Computed values

Crystal & Symmetry & Case & Method & Remark & A$_{iso}$(⁶⁹Ga) [MHz] & Dipolar hyperfine coupling T(⁶⁹Ga) (A∥ = A$_{iso}$ + 2T) [MHz] \\
\hline
wurtzite GaN & P63mc & vacancy of Ga, charge -1, spin 1, about Cs symmetry, nucleus: Ga with 4 N at 1.86 to 1.99 Å, 3.32 Å from the atom with the most spin, mean of 2 alike & r2SCAN on HSE06 geometries & the isotropic part lacks core polarization; in a test radical the isotropic part was over 25% off the all-electron value & -8.81 & -0.23 \\
beta-Ga$_{2}$O$_{3}$ & C2/m & Mg-for-Ga substitution complexed with an O-site vacancy, charge 0, spin 1/2, on the O site with 3 Ga at a mean 1.91 Å and the Ga site with 6 O at a mean 2.00 Å, about C1 symmetry, nucleus: Ga with 3 O at 1.84 to 1.87 Å, with the most spin & DD-PBE0 on HSE06 geometries & this charge is never the stable one; the isotropic part lacks core polarization & 2428 & 80.4 \\